Calculated properties

DFT (r2SCAN) predicts that TiHg [P4/mmm, tetragonal] has a spin polarisation near the Fermi level of 22.03 % and a largest single-site spin moment (m<sub>max</sub>) of 1.011 μB. BEEF-vdW predicts that ScNb<sub>2</sub>Zn [P4/mmm, tetragonal] has a minimum optical phonon frequency ω<sub>min</sub> at the Γ point (imaginary modes negative) of 144.1 cm^-1.